Formula  Space group  Theory  Remark  Computed band gap [eV]
Sr5Ga6O14  Cmc21  HSE06  -  4.73
O19Sr4Ta6  I23  HSE06  -  3.80
Ca6FNSn2  Fm-3m  HSE06  -  0.62
Nd6OsTe2  P-62m  r2SCAN  4f levels left out  0.00
BiIn2P  I-42d  HSE06 with spin-orbit coupling  -  0.06
CrInO3  R3c  r2SCAN  -  1.96
BCeCo4  P6/mmm  r2SCAN  -  0.00
AlBaH5  Pmn2_1  HSE06  -  4.11
AgAl3As2Te2  Cmm2  HSE06  -  1.57
BiCaO6SrTb  P2_1  r2SCAN+rVV10  4f levels left out  2.75
Al7Bi4CrO18  P2  HSE06  -  3.58
BKLi2O3  Pmmn  HSE06  -  6.00